Simulation summary

We ran optB88-vdW on SbB₅N₆ (R32) (remark: doubtful) and found that its density of states within about 0.4 eV of the Fermi level is 0.345 states/eV per atom.

When KLaCrO4 (Cmmm) (no spin) is calculated with DFT (PBE), the density of states within about 0.4 eV of the Fermi level is 0.605 states/eV per atom and the energy relative to the ferromagnetic start is 481.6 meV per Cr atom.

When ordered W₀.₂₅Mo₀.₇₅N (P-6m2) is calculated with LAK, the density of states within about 0.4 eV of the Fermi level is 0.517 states/eV per atom.

When Sn₂Si₄C₅Ge (P3m1) (+1.2% isotropic strain within the (10-10) plane) is calculated with r2SCAN meta-GGA, the density of states within about 0.4 eV of the Fermi level is 0.116 states/eV per atom, the energy relative to the unstrained cell is 4.256 meV/atom and the mean in-plane stress, positive in tension is 4.184 GPa.